Calculated properties

With r2SCAN+rVV10, we obtain for the reaction O-[C6H15Si]* + HfCl4 → O-HfCl3* + [C6H15Si]Cl at a full inhibitor layer of (tert-butyl)(dimethylamino)dimethylsilane (bound by SiMe2(tBu)(NMe2) + H* → SiC6H15* + C2H7N; 2.1 per nm²), less one molecule per cell, on OH-terminated amorphous SiO2 (4.1 OH nm⁻²) (simulation cell cross-section 1.45 nm²) (remark: one patch of a glass that a learned potential made; the slab has a lower form) a reacting Si-Cl distance at the transition state of 2.76 Å, a reacting Hf-O distance at the transition state of 2.18 Å, a reacting Si-O distance at the transition state of 2.43 Å and a reacting Hf-Cl distance at the transition state of 2.44 Å.